DFT results

Q: What does EAM (force field) give for Fe2CoNi3 in Cmmm?
A: The volume is 11 Å³ per atom.

Q: What does SevenNet-0 (machine-learned potential) give for Ca2WO5 in C2 (remark: doubtful: it relaxed to a cell whose proportions differ from the given one's by over 8%)?
A: The volume is 16 Å³ per atom.

Task: estimate the PET-OMAD-S (machine-learned potential) result for In5NAs3Sb in Cm.
Answer: volume 26 Å³ per atom

Task: estimate the HSE result for Ca3Y3As2PS3 in Cm.
Answer: volume 24 Å³ per atom